Computed values

NdCuTe2 (P21/c), (011) surface by r²SCAN => surface energy σ 0.33 J m⁻²
orthorhombic Pr3GaSi3 (Imm2, No. 44) by r²SCAN (remark: 4f moments left out; the magnetic order is undecided) => site magnetic moment (max.) 0.12 Bohr magnetons, J_s 0.05 T, magnitude of the spin polarization at the Fermi level 13 %
monoclinic Zr3AsTe3 (P21/m, No. 11) by r2SCAN+rVV10 => shear modulus 40 GPa, Young's modulus of elasticity 99 GPa
NbBO4 (I41/amd) by a calculation of effective masses (r2SCAN on HSE06's structure, without spin-orbit coupling) => conduction-band density of states effective mass 7.95 m0, valence-band DOS effective mass 3.19 m0, mean hole effective mass m_h* 2.00 m0, smallest vertical gap to the next band up among states near the conduction band edge 0.67 eV, smallest principal value of the conduction-band effective mass tensor 4.69 m0, effective electron mass m_n* in the direction of largest mass 4.85 m0
monoclinic NiVO4 (C2/m, No. 12) by r2SCAN+U (remark: without scattering by electrons or spins) => κ_ph,a (300 K, r2SCAN+U BTE) 11.83 W/m·K, κ_lat,b (300 K, BTE, r²SCAN+U) 13.12 W/m·K, κ_L along c at 300 K (r2SCAN+U, phonon BTE) 6.61 W/m·K, lattice thermal conductivity along the most conductive direction at 300 K (BTE, r2SCAN+U) 13.12 W/m·K, average lattice thermal conductivity of the isotopically pure crystal at 300 K (BTE, r2SCAN+U) 10.37 W/m·K
tetragonal SrFe2As2 (I4/mmm, No. 139) by r²SCAN => shear modulus 33 GPa, Young's modulus of elasticity 83 GPa
monoclinic Ba3Sn2N2 (P21/m, No. 11), (100) face by r²SCAN => surface energy σ 0.53 J m⁻²
triclinic SrZnV(PO4)2 (P-1, No. 2) by Boltzmann equation in r2SCAN+U (remark: without scattering by spins) => r2SCAN+U Boltzmann-transport phonon thermal conductivity anisotropy factor (highest/lowest direction) at T = 300 K 1.52, minimum over directions of the lattice thermal conductivity κ_l at 300 K from Boltzmann transport using r2SCAN with a Hubbard U correction 2.55 W/m·K, κ_l,avg at T = 300 K from r²SCAN+U 3.19 W/m·K
orthorhombic InSb(P2O7)2 (Pna21, No. 33), (010) face by r²SCAN (remark: perhaps lowered by a distortion) => surface energy σ 0.92 J m⁻²
BaCuSF (P4/nmm) by HSE => calculated electronic band gap 2.83 eV [measured: band gap 3.2 eV (P4/nmm, 298 K, bulk, undoped)]
tetragonal SmCuSb2 (P4/nmm, No. 129), (111) face by r²SCAN => surface energy σ 0.80 J m⁻²
orthorhombic ZnGa2GeN4 (Pmn21, No. 31) by r2SCAN+rVV10 => density 6.11 g/cm³, energy above the convex hull of competing phases -1 meV/atom, cohesive energy 4.40 eV/atom
orthorhombic La2Zn2O5 (Pnma, No. 62) by Meep, on r2SCAN with the gap of HSE06 => zone efficiency of a planar lens at 365 nm 65.3 %
orthorhombic ScGaO3 (Pna21, No. 33) by r²SCAN => density 4.78 g/cm³, energy above the convex hull of competing phases 21 meV/atom, cohesive energy 6.03 eV/atom
orthorhombic VFe2AlB4 (Pmmm, No. 47) by r²SCAN => spectral bandwidth of optical hyperbolicity 0.11 eV, C* (CIE L*C*h) 7, lightness in CIE L*a*b* colour space 77, red–green coordinate a* -3, yellowness (b*) 7, minimum ħω_p over polarizations 0.90 eV
cubic W3Co3N (Fd-3m, No. 227) by r²SCAN => bulk modulus K 298 GPa
orthorhombic AuGaTe2 (Ibam, No. 72) by r2SCAN+rVV10 => bulk modulus K 26 GPa
B2 CaO by r2SCAN+rVV10 => density 3.85 g/cm³, energy above the convex hull of competing phases 463 meV/atom, cohesive energy 5.35 eV/atom [measured: CaO (Fm-3m): density 3.32 g/cm³ (293 K, approximate), cohesive energy 1061 kJ/mol]
tetragonal Bi2OSe2 (P4/nmm, No. 129) by a thermal average over PBEsol's bands (fitted to HSE06's, with spin-orbit coupling) => electron conductivity effective mass (HSE06) 0.119 m0
triclinic Cu5O2(AsO4)2 (P-1, No. 2), temperature: 300 by Boltzmann equation in r2SCAN+U => mean phonon Γ/ω (r2SCAN+U, 300 K) 5.4 %, relative coherence contribution to the lattice thermal conductivity at 300 K (r2SCAN+U) 24.3 %
triclinic Gd2Mo4O15 (P-1, No. 2) by HSE => calculated electronic band gap 3.81 eV
Sr2Hf3O8 (C2/m), gap: own, wavelength: 589, thickness: 500 by r2SCAN with independent particles and r2SCAN's gap, at long wavelengths => static refractive index in the independent-particle approximation 1.93, zero-frequency birefringence at the independent-particle level 0.083
monoclinic Sn2(PO4)2(SO4) (Cc, No. 9) by r2SCANh => atomic volume 13.9 Å^3/atom
zircon-type YVO4 by r²SCAN => high-frequency dielectric constant ε_∞ (r2SCAN) 3.98
orthorhombic NaO3 (Imm2, No. 44) by r2SCAN, for one domain at 0 K => magnitude of d_33 along [001] 20.5 pC/N
orthorhombic TlHClF (Ima2, No. 46), (310) face by r2SCAN+rVV10 => surface energy σ 0.24 J m⁻²
tetragonal LaPd2Sb2 (P4/nmm, No. 129), (103) face by r²SCAN => surface energy σ 0.83 J m⁻²
In2SnSe (I-42d) by Boltzmann equation in r2SCAN (remark: without scattering by electrons) => κ_L,max/κ_L,min at 300 K (r2SCAN, BTE) 1.06, lowest directional κ_L at 300 K (r2SCAN, phonon BTE) 3.79 W/m·K, average κ_L at 300 K (BTE, r2SCAN) 3.94 W/m·K
W2OsB2 (Pnnm), compare: mixture by PBEsol against the same mixture relaxed again => energy above the competing phase assemblage at the GGA-PBEsol level 37 meV/atom
chalcopyrite BeSiP2 by r2SCANh, of the electrons alone, at long wavelengths => refractive index anisotropy (Δn) 0.015, refr. index 2.881
orthorhombic Sr3Al2N4 (Pnna, No. 52) by r²SCAN => shear modulus 49 GPa, Young's modulus of elasticity 126 GPa
monoclinic Pb2P2Se6 (P21/c, No. 14), temperature: 900, bands: hse06, carriers: electrons, doping: 19 by AMSET without the carriers' screening of phonons (r2SCAN's bands fitted to HSE06's, with spin-orbit coupling) => AMSET thermopower at n = 10¹⁹ cm⁻³ and T = 900 K -485 μV/K, AMSET-calculated power factor (PF) at 900 K, maximised over electron concentration 5.0 μW/(cm K²), AMSET-calculated best-axis power factor (PF) at 900 K, maximized over electron concentration 9.3 μW/(cm K²), AMSET peak σS² along the most favourable axis divided by σS² along the least favourable axis at equal n-type doping and 900 K 4.7, peak n-type ZT at 900 K with an assumed lattice thermal conductivity 0.38